DFT results

polar o-ZrO$_{2}$ co-doped on the cation sublattice with Sc (3.12%) and V (3.12%), no applied stress, Zr$_{30}$ScVO$_{64}$ quasirandom supercell (one configuration), homogeneous reversal via polar-spacer layer interchange by HSE06 on r2SCAN+rVV10 geometries (remark: not checked against measurements) -> polarization reversal barrier 27.6 meV per formula unit